Calculated properties

## thallium oxychloride, point defect S_Cl in a sheet, sublattice concentration 1/8
TASK results
total magnetization of the cell: 1 μB
largest local magnetic moment (spin contribution): 0.629 μB

## Pd13 Rh2 [P-1, no. 2], point defect Ag_Rh, sublattice concentration 1/4
HSE results
remark: doubtful
total magnetization of the cell: 15.68 μB
largest local magnetic moment (spin contribution): 1.652 μB

## tantalum pentoxide [Cmmm, no. 65], point defect Rh_Ta, sublattice concentration 1/12
mTASK results
total magnetization of the cell: 2 μB
largest local magnetic moment (spin contribution): 0.972 μB

## Br2 I2 Zr1 [P-1, no. 2], point defect Cu_i^{0}, 30-site supercell
r2SCAN+rVV10 results
total magnetization of the cell: 1 μB
largest local magnetic moment (spin contribution): 0.281 μB

## Cu1 F6 Li1 Sr1 [P312, no. 149], point defect He_i^{0}, 27-site supercell
GGA-PBEsol results
total magnetization of the cell: 6 μB
largest local magnetic moment (spin contribution): 1.131 μB

## kesterite CZTS, point defect Ni_Zn, sublattice concentration 1/4
r²SCAN results
total magnetization of the cell: 2 μB
largest local magnetic moment (spin contribution): 1.119 μB

## CaNi4O8 [R-3m], P substituting for O (site 1 of 2), 1 in 16
r²SCAN results
total magnetization of the cell: 3.006 μB
largest local magnetic moment (spin contribution): 1.634 μB

## silver dichromate [C2/m, no. 12], point defect Ca_Ag, sublattice concentration 1/6
r²SCAN results
total magnetization of the cell: 1 μB
largest local magnetic moment (spin contribution): 0.253 μB

## Cs1 Lu1 Te2 [P63/mmc, no. 194], point defect Zr_Lu, sublattice concentration 1/8
TASK results
total magnetization of the cell: 1 μB
largest local magnetic moment (spin contribution): 0.683 μB

## Br12 Co1 Sc7 [R-3, no. 148], point defect Se_Br (site 1 of 2), 4.17% Se doping
LDA results
total magnetization of the cell: 0.972 μB
largest local magnetic moment (spin contribution): 0.171 μB

## EuPt2 [Fd-3m], Co substituting for Pt, 1 in 16
HSE results
remark: doubtful
total magnetization of the cell: 59.21 μB

## rock-salt strontium oxide, point defect As_O, sublattice concentration 1/16
optPBE-vdW results
remark: doubtful
total magnetization of the cell: 0.999 μB

## ordered CdS0.8Se0.2 [I-4, no. 82], point defect V_Cd^{0} (next to 4 S), 30-site supercell
TASK results
remark: doubtful: the moment doesn't fit the electron count, so bands are partly filled on this k-mesh
total magnetization of the cell: 1.775 μB
largest local magnetic moment (spin contribution): 0.168 μB

## Cu3As2O8 [P-1], Bi substituting for As, 1 in 4
r2SCAN+rVV10 results
remark: not the ground state
total magnetization of the cell: 6 μB
largest local magnetic moment (spin contribution): 0.736 μB

## Co3 N1 Rh1 [Pm-3m, no. 221], point defect V_N^{0}, 40-site supercell
GGA-PBEsol results
remark: doubtful
total magnetization of the cell: 46.7 μB

## Al1 Cr1 Fe1 Hf1 [F-43m, no. 216], point defect Os_Fe, sublattice concentration 1/8
r2SCAN+rVV10 results
remark: doubtful
total magnetization of the cell: 24 μB
largest local magnetic moment (spin contribution): 3.307 μB

## La2ScAlO6 [R3], neutral Al interstitial, 30-atom cell
mTASK results
total magnetization of the cell: 1 μB
largest local magnetic moment (spin contribution): 0.260 μB

## ordered Ge0.5Si0.5O2 [Cmmm, no. 65], point defect P_O (next to 2 Ge and 1 Si), sublattice concentration 1/32
r²SCAN results
total magnetization of the cell: 1 μB
largest local magnetic moment (spin contribution): 0.434 μB

## ScOF [Fddd], Mg substituting for Sc, 1 in 8
r2SCAN+D3(BJ) results
total magnetization of the cell: 1 μB
largest local magnetic moment (spin contribution): 0.198 μB

## Ca2 O4 Pt1 [Cmmm, no. 65], point defect V_Ca^{0}, 28-site supercell
LDA results
remark: doubtful: the moment doesn't fit the electron count, so bands are partly filled on this k-mesh
total magnetization of the cell: 0.504 μB
largest local magnetic moment (spin contribution): 0.053 μB

## cubic CsCdCl3 [Pm-3m], neutral Cs vacancy, 35-atom cell
r2SCAN+rVV10 results
remark: doubtful
total magnetization of the cell: 0.327 μB
largest local magnetic moment (spin contribution): 0.014 μB

## Ca1 Ge2 Mn1 O7 [C2, no. 5], point defect Cl_O (site 2 of 4), sublattice concentration 1/21
PBEsol+U results
total magnetization of the cell: 10 μB
largest local magnetic moment (spin contribution): 3.816 μB

## CsO3Br [R3m], S substituting for Br, 1 in 9
TM results
total magnetization of the cell: 1 μB
largest local magnetic moment (spin contribution): 0.205 μB

## LiLa2FeO6 [R-3], S substituting for O, 1 in 24
r²SCAN results
remark: not the ground state
total magnetization of the cell: 12 μB
largest local magnetic moment (spin contribution): 2.473 μB

## 2H-zinc selenide, point defect Pd_Zn, sublattice concentration 1/18
r2SCAN+rVV10 results
total magnetization of the cell: 2 μB
largest local magnetic moment (spin contribution): 0.828 μB

## C1 Ge3 Te4 Y8 [R-3m, no. 166], point defect V_Te^{0} (site 2 of 2), 32-site supercell
LDA results
total magnetization of the cell: 0.000 μB
largest local magnetic moment (spin contribution): 0.000 μB

## cotunnite HfO2 [Pnma], Cu substituting for Hf, 1 in 16
AM05 results
remark: doubtful: the moment doesn't fit the electron count, so bands are partly filled on this k-mesh
total magnetization of the cell: 2.691 μB
largest local magnetic moment (spin contribution): 0.744 μB

## Br6 Cs2 Hg1 Pd1 [I4/mmm, no. 139], point defect S_Br (next to 1 Pd), sublattice concentration 1/24
GGA-PBEsol results
total magnetization of the cell: 1 μB
largest local magnetic moment (spin contribution): 0.485 μB

## silica [C2/c, no. 15], point defect Re_Si (site 1 of 2), sublattice concentration 1/18
GGA-PBEsol results
total magnetization of the cell: 1 μB
largest local magnetic moment (spin contribution): 0.480 μB

## InAl3P3Sb [R3m], Mg substituting for Al (next to 4 P), 1 in 12
r2SCAN+D3(BJ)-ATM results
remark: doubtful: the moment doesn't fit the electron count, so bands are partly filled on this k-mesh
total magnetization of the cell: 0.556 μB
largest local magnetic moment (spin contribution): 0.067 μB

## Mg1 O4 Sn1 Zn1 [Cm, no. 8], point defect V_Sn^{0} (4-fold site), 28-site supercell
WC results
total magnetization of the cell: 4 μB
largest local magnetic moment (spin contribution): 0.656 μB

## Au1 I4 O12 Rb1 [C2, no. 5], point defect Sn_I (site 1 of 2), sublattice concentration 1/8
GGA-PBEsol results
remark: doubtful
total magnetization of the cell: 0.108 μB
largest local magnetic moment (spin contribution): 0.018 μB